[OFR2] Ba2Pt2Pd2As3 (#119): near-Fermi-level density of states (DOS, window half-width ≈ 0.2 eV) = 0.437 states/eV per atom
[HSE] Gd4BiSbS4 (#123): near-Fermi-level density of states (DOS, window half-width ≈ 0.2 eV) = 0.388 states/eV per atom, spin polarization around the Fermi energy = 1.30 %, largest local magnetic moment (spin contribution) = 7.026 μB
[MS-PBEl] MnIr2Sn (#225): near-Fermi-level density of states (DOS, window half-width ≈ 0.2 eV) = 0.410 states/eV per atom, average Fermi velocity = 4.086 10⁵ m/s, spin polarization around the Fermi energy = 45.47 %, largest local magnetic moment (spin contribution) = 3.915 μB
[GGA-PBEsol] ordered Zr0.5Ti0.5TaN2 (#25), biaxial ε∥ = -2%, (001) plane: near-Fermi-level density of states (DOS, window half-width ≈ 0.2 eV) = 0.358 states/eV per atom, E_strained − E_unstrained = 18.43 meV per atom, average of the two in-plane principal stresses (tension taken as positive) = -14.35 GPa
[HISS] NbMo6Cr (#65): near-Fermi-level density of states (DOS, window half-width ≈ 0.2 eV) = 0.441 states/eV per atom
[r²SCAN] NiAuPd3Ga (#187): near-Fermi-level density of states (DOS, window half-width ≈ 0.2 eV) = 0.482 states/eV per atom
[r²SCAN] Pd3Au3In2 (#47), ε_[001] = -0.5%, uniaxial (remark: doubtful: the k-mesh, or the interpolation on it, may be too coarse): near-Fermi-level density of states (DOS, window half-width ≈ 0.2 eV) = 0.360 states/eV per atom
[HSE] La5CoSn (P4/mmm), -3.6% biaxial strain in the (001) plane, other dimensions held: near-Fermi-level density of states (DOS, window half-width ≈ 0.2 eV) = 0.752 states/eV per atom
[WC] Ta4RhNi (#97): near-Fermi-level density of states (DOS, window half-width ≈ 0.2 eV) = 0.854 states/eV per atom
[HISS] Ti5VRhNi (Pmm2): near-Fermi-level density of states (DOS, window half-width ≈ 0.2 eV) = 0.684 states/eV per atom
[r²SCAN] Nb2Mo2AgCu3 (#99), biaxial ε∥ = -0.8%, (001) plane: near-Fermi-level density of states (DOS, window half-width ≈ 0.2 eV) = 0.778 states/eV per atom, E_strained − E_unstrained = 2.190 meV per atom, average of the two in-plane principal stresses (tension taken as positive) = -2.388 GPa
[GGA-PBEsol] BaMgNi5P2 (#123), +1% axial strain along [110] at fixed cross-section: near-Fermi-level density of states (DOS, window half-width ≈ 0.2 eV) = 0.659 states/eV per atom, E_strained − E_unstrained = 0.405 meV per atom, uniaxial tensile stress (negative in compression) = 0.952 GPa
[HSE] Ti3SiC (Pm-3m): near-Fermi-level density of states (DOS, window half-width ≈ 0.2 eV) = 0.589 states/eV per atom
[r²SCAN] TaMo7 (#123), -2.4% axial strain along [110] at fixed cross-section (remark: doubtful): near-Fermi-level density of states (DOS, window half-width ≈ 0.2 eV) = 0.467 states/eV per atom
[GGA-PBEsol] VWMoMn (P42/mmc), +1% uniaxial strain along [001], other dimensions held: near-Fermi-level density of states (DOS, window half-width ≈ 0.2 eV) = 0.496 states/eV per atom, E_strained − E_unstrained = 2.067 meV per atom, uniaxial tensile stress (negative in compression) = 4.951 GPa
[GGA-PBEsol] Cr2TaMoC4 (Pmm2), +1.5% uniaxial strain along [010], other dimensions held: near-Fermi-level density of states (DOS, window half-width ≈ 0.2 eV) = 0.479 states/eV per atom, E_strained − E_unstrained = 5.077 meV per atom, uniaxial tensile stress (negative in compression) = 11.63 GPa
[GGA-PBEsol] Mn2CoIn (#216), biaxial ε∥ = -1.2%, (001) plane (remark: doubtful): near-Fermi-level density of states (DOS, window half-width ≈ 0.2 eV) = 0.579 states/eV per atom, average Fermi velocity = 1.781 10⁵ m/s, spin polarization around the Fermi energy = 12.40 %, largest local magnetic moment (spin contribution) = 3.068 μB, E_strained − E_unstrained = 1.650 meV per atom, average of the two in-plane principal stresses (tension taken as positive) = -1.308 GPa
[LDA] NbMo7 (#123), at 10 GPa: near-Fermi-level density of states (DOS, window half-width ≈ 0.2 eV) = 0.541 states/eV per atom
[r²SCAN] PuSn3 (#221) (remark: not the ground state): near-Fermi-level density of states (DOS, window half-width ≈ 0.2 eV) = 0.980 states/eV per atom, average Fermi velocity = 3.272 10⁵ m/s, spin polarization around the Fermi energy = 55.34 %, largest local magnetic moment (spin contribution) = 5.205 μB
[LDA] RuAgCo (#156): near-Fermi-level density of states (DOS, window half-width ≈ 0.2 eV) = 1.009 states/eV per atom, spin polarization around the Fermi energy = -29.66 %, largest local magnetic moment (spin contribution) = 1.692 μB
[HSE] LaPdAuSn2 (#129): near-Fermi-level density of states (DOS, window half-width ≈ 0.2 eV) = 0.299 states/eV per atom
[HSE] MnFe2In3 (#123) (remark: not the ground state): near-Fermi-level density of states (DOS, window half-width ≈ 0.2 eV) = 0.281 states/eV per atom, spin polarization around the Fermi energy = -21.29 %, largest local magnetic moment (spin contribution) = 3.892 μB
[r²SCAN] V2MoSn (#40), biaxial ε∥ = +1.5%, (010) plane (remark: doubtful: the average over energy may be far from the value at the Fermi level itself, and can even change the other way): near-Fermi-level density of states (DOS, window half-width ≈ 0.2 eV) = 0.548 states/eV per atom
[LDA] DyCu2Si2 (#139), ε_[001] = +2%, uniaxial (remark: doubtful: the cells may be in different spin or electronic states, so their differences needn't come from the stated change): near-Fermi-level density of states (DOS, window half-width ≈ 0.2 eV) = 2.221 states/eV per atom, spin polarization around the Fermi energy = -88.28 %